| Crystal | Method | Remark | Electronic reaction energy [eV] | Reaction free energy with each gas at 1 bar (200 °C) [eV] | Reaction free energy with each gas at 1 bar (300 °C) [eV] | Reaction free energy with each gas at 1 bar (400 °C) [eV] |
|---|---|---|---|---|---|---|
| reaction 2 MoOF4(g) + 3/4 Si2H6(g) → Mo(s) + MoO2F2(g) + 3/2 SiF4(g) + 9/4 H2(g) | r2SCAN+rVV10//rev-vdW-DF2 | this method missed its lab check, putting depositions too far uphill | -6.14 | -7.14 | -7.33 | -7.53 |